First-principles data

compound & space group & functional & result \\
\hline
Nb$_2$Pt & I4/mcm, No. 140 & MACE-MPA-0 (machine-learned potential) & shear modulus (Hill average) 62.23 GPa; Young's modulus (Hill average) 170.3 GPa; elastic constant C11 312.9 GPa; elastic constant C12 220.8 GPa; elastic constant C13 134.8 GPa; elastic constant C33 341.3 GPa \\
LaYbSeS2 & Cmc21 & r2SCAN & shear modulus (Hill average) 38.52 GPa; Young's modulus (Hill average) 98.75 GPa; energy of mixing from LaYbS3 and LaYbSe3 in the Cmcm structure -10.77 meV/atom; Poisson's ratio (Hill average) 0.282; longitudinal speed of sound in a polycrystal 4.552 km/s; transverse speed of sound in a polycrystal 2.509 km/s \\
Sc$_6$As$_2$SeS$_3$ & C2, No. 5 & PET-OMAD-S (machine-learned potential) & shear modulus (Hill average) 53.90 GPa; Young's modulus (Hill average) 136.2 GPa; highest zone-centre vibration of the computed cell 320.1 cm⁻¹; energy of mixing from Sc3AsSe2 and Sc3AsS2 in the Immm structure 2.225 meV/atom; Poisson's ratio (Hill average) 0.264; longitudinal speed of sound in a polycrystal 6.131 km/s \\
WMoAl2 & P4mm & PET-OMAD-S (machine-learned potential) & shear modulus (Hill average) 80.67 GPa; Young's modulus (Hill average) 210.1 GPa; elastic constant C11 244.8 GPa; elastic constant C12 166.9 GPa; elastic constant C13 135.4 GPa; elastic constant C33 232.9 GPa \\
Ga$_2$TeSe & Pnma, No. 62 & rVV10 & shear modulus (Hill average) 14.52 GPa; Young's modulus (Hill average) 36.88 GPa; Poisson's ratio (Hill average) 0.270 \\
Hf$_2$Zr$_2$S$_7$Se & Cm, No. 8 & PET-OMAD-S+D3(BJ) (machine-learned potential) & shear modulus (Hill average) 32.60 GPa; Young's modulus (Hill average) 79.95 GPa; Poisson's ratio (Hill average) 0.226 \\
Au8AgIn2 & Immm & PET-MAD-S 1.6 (machine-learned potential) & shear modulus (Hill average) 18.53 GPa; Young's modulus (Hill average) 52.29 GPa; Poisson's ratio (Hill average) 0.411; longitudinal speed of sound in a polycrystal 2.855 km/s; transverse speed of sound in a polycrystal 1.109 km/s; elastic Debye temperature 139.8 K \\
Fe3Co3Ni & R3m & MEAM (force field) & shear modulus (Hill average) 68.94 GPa; Young's modulus (Hill average) 184.5 GPa; elastic constant C11 302.4 GPa; elastic constant C12 141.4 GPa; elastic constant C13 124.5 GPa; elastic constant C33 327.8 GPa \\
Na2Ba6PN & P-3m1 & PET-OMat-S (machine-learned potential) & shear modulus (Hill average) 3.27 GPa; Young's modulus (Hill average) 8.73 GPa; highest zone-centre vibration of the computed cell 293.1 cm⁻¹; energy of mixing from NaBa3N and NaBa3P in the P63/mmc structure 22.58 meV/atom; Poisson's ratio (Hill average) 0.336 \\
Ba$_4$SbS$_2$ & Cmcm, No. 63 & PET-OMat-S (machine-learned potential) & shear modulus (Hill average) 13.95 GPa; Young's modulus (Hill average) 36.00 GPa; Poisson's ratio (Hill average) 0.290; longitudinal speed of sound in a polycrystal 3.261 km/s; transverse speed of sound in a polycrystal 1.773 km/s; elastic Debye temperature 173.2 K \\
RbKCaH$_4$ & I4mm, No. 107 & PBEsol & shear modulus (Hill average) 13.90 GPa; Young's modulus (Hill average) 33.83 GPa; elastic constant C11 44.76 GPa; elastic constant C12 7.10 GPa; elastic constant C13 9.14 GPa \\
Co$_2$NiAg & P4mm, No. 99 & MACE-MPA-0 (machine-learned potential) & shear modulus (Hill average) 66.31 GPa; Young's modulus (Hill average) 173.4 GPa; elastic constant C11 287.4 GPa; elastic constant C12 60.94 GPa; elastic constant C13 122.4 GPa; elastic constant C33 177.4 GPa \\